{"formula": "w-AlN", "case": "defect pair of Hf replacing Al and O replacing N, charge +1, spin 1/2, about C1 symmetry, nucleus: Al with 3 N at 1.89 to 1.90 Å and 1 O at 2.02 Å, 2.97 Å from the atom with the most spin", "xc": "PBEsol on HSE06 geometries", "²⁷Al quadrupolar coupling constant [MHz]": 11.8, "atomic spin population (Voronoi partitioning) [electrons]": 0.172}
{"formula": "alpha-Al₂O₃", "case": "Ta at an interstitial site, charge +2, spin 1/2, about Ci symmetry, nucleus: Al with 6 O at 1.80 to 2.01 Å, 2.9 Å from the atom with the most spin, mean of 2 alike", "xc": "PBEsol on HSE06 geometries", "remark": "this charge is never the stable one; the sign means little, as η is near 1", "²⁷Al quadrupolar coupling constant [MHz]": -3.20}